DFT results

r²SCAN+rVV10 run on C10H18N2O7 [#7] finished: effective mass of electrons = 16.00 mₑ
r2SCAN meta-GGA run on K2ZnPt2O6 [#12] finished: effective mass of electrons = 1.90 mₑ
r²SCAN+rVV10 run on RbCuIn2Br8 [R-3] finished: effective mass of electrons = 0.40 mₑ
r2SCAN meta-GGA run on AcBS3 [#33] finished: effective mass of electrons = 2.30 mₑ
r²SCAN+U run on TlCoCl3 [#61] finished: effective mass of electrons = 42.00 mₑ
r²SCAN+rVV10 run on Cs4(O2)F3 [#15] finished: effective mass of electrons = 22.00 mₑ
r²SCAN+U run on CaV2(PO4)3 [C2] finished: effective mass of electrons = 26.00 mₑ
r²SCAN+rVV10 run on K5AgO2S [P4/mmm] finished: effective mass of electrons = 1.30 mₑ
r2SCAN meta-GGA run on K2GeCl4F2 [#12] finished: effective mass of electrons = 0.79 mₑ
r²SCAN+rVV10 run on Ag15Nb2V3S20 [#111] finished: effective mass of electrons = 6.60 mₑ
r²SCAN+rVV10 run on Mg2Ga2S5 [#164] finished: effective mass of electrons = 0.25 mₑ
r²SCAN+rVV10 run on KBiGeS4 [#14] finished: effective mass of electrons = 0.63 mₑ
r²SCAN+rVV10 run on CsCdBr2F [#123] finished: effective mass of electrons = 0.28 mₑ
r²SCAN+rVV10 run on Fr2RbH3 [#139] finished: effective mass of electrons = 0.45 mₑ
r²SCAN+U+rVV10 run on NiMnI4 [R-3m] finished: effective mass of electrons = 2.50 mₑ
r²SCAN+rVV10 run on C24H20N2O10 [#1] finished: effective mass of electrons = 4.80 mₑ